Calculated properties

## 4H-SiC, B$_{C}$-Mg$_{Si}$ associate, on the quasi-cubic site of C and the quasi-cubic site of Si, net spin 1 μB at charge +2 and 2 μB at charge +1
HSE results
remark: it has rearranged away from the named sites; one charge is never the lowest (negative U); the same atoms are lower as another defect; such values missed their lab check
luminescence band width at 0 K for capture of an electron by the defect with charge +2: 0.38 eV
free-to-bound emission linewidth at 0 K (hole capture in charge state +1): 0.33 eV